## Rh (111) [Fm-3m] grown on Li2O (111) [Fm-3m]
r2SCAN+rVV10 results
shortest distance across the interface: 2.53 Å
interfacial dipole shift: 2.13 eV

## NiSi2 (110) [Fm-3m] grown on In4Sn3O12 (100) [P-1]
r2SCAN+rVV10 results
shortest distance across the interface: 1.67 Å
interfacial dipole shift: 0.01 eV

## Nb (110) [Im-3m] grown on Si2N2O (110) [Cmc21]
r2SCAN+rVV10 results
shortest distance across the interface: 2.16 Å
interfacial dipole shift: 0.25 eV

## F-43m ZnTe(110) on Cmc21 Si2N2O(100)
r2SCAN+rVV10 results
shortest distance across the interface: 1.83 Å

## Pnnm CuSe2(010) on Fd-3m Ca2Nb2O7(110)
r2SCAN+rVV10 results
shortest distance across the interface: 2.11 Å
interfacial dipole shift: 0.76 eV

## NbN (10-10) [P-6m2] grown on 4H SiC (10-10)
r2SCAN+rVV10 results
shortest distance across the interface: 1.54 Å
interfacial dipole shift: 1.17 eV

## ScPt (110) [Pm-3m] grown on Ag2SiO3 (010) [P212121]
r2SCAN+rVV10 results
shortest distance across the interface: 2.08 Å
interfacial dipole shift: -1.27 eV

## La2BiO2 (103) [I4/mmm] grown on AlInP2 (100) [P-4m2] [zincblende (110)]
r2SCAN+rVV10 results
shortest distance across the interface: 1.79 Å
interfacial dipole shift: -1.61 eV